r²SCAN+D4 run on TaF4 [I4/mmm] finished: calculated VBM–CBM gap = 0.94 eV
r²SCAN+U run on KMn2F5 [Cmmm] finished: crystal density = 3.49 g cm⁻³, formation energy ΔE_cp relative to the most competing phases = 35 meV per atom
r²SCAN+U run on Ba5VMo4O20 [P-1] (remark: the magnetic order is undecided) finished: net magnetization = 0.00 μB/atom
r²SCAN+rVV10 run on rhombohedral lithium aluminum disulfide (LiAlS2) [R-3m], (10-14) surface finished: γ_surf = 0.52 J/m2